Calculated properties

orthorhombic Sc$_{5}$La$_{3}$ (Cmmm) by DFT (r2SCAN) => bulk modulus 39 GPa
monoclinic Pd$_{2}$SrP$_{3}$ (P2$_{1}$/c) by DFT (r2SCAN) => electron effective mass 0.59 m_e
cubic VLi$_{4}$F$_{7}$ (F$\bar{4}$3m) by r2SCAN+U => electron density of states mass 16 m_e, effective density of conduction states at 300 K 1.6e+21 per cm³, distance to the next conduction band of its spin 1.84 eV, distance to the conduction bottom of the other spin 1.26 eV, hole mass 34 m_e, hole density of states mass 19 m_e
monoclinic C$_{18}$H$_{17}$IO$_{3}$ (P2$_{1}$) by r2SCAN+rVV10 => electrons per atom (filled shells, C 2p) 2.7, band centre from the valence band top (filled shells, C 2p) -5.66 eV, electrons per atom (filled shells, H 1s) 0.7, band centre from the valence band top (filled shells, H 1s) -6.17 eV, electrons per atom (filled shells, O 2p) 4.5, band centre from the valence band top (filled shells, O 2p) -5.03 eV
monoclinic Pa$_{2}$InSe$_{6}$ (C2/m) by r2SCAN+rVV10 => nearest neighbours (In–Se) 2.62 Å, nearest neighbours (Pa–Se) 2.84 Å
tetragonal TaK$_{2}$RbTe$_{4}$ (I$\bar{4}$2m) by r2SCAN+rVV10 => distance to the next valence band 0.05 eV
VPt8 (I4/mmm) by DFT (r2SCAN) => calculated band gap 0.00 eV
tetragonal In$_{2}$MgO$_{4}$ (P4$_{1}$22) by DFT (r2SCAN) => shear modulus 58.3 GPa, Young's modulus 155 GPa, Poisson ratio 0.33, density 6.03 g/cm³, hydrostatic bulk modulus 155 GPa, universal anisotropy index 0.93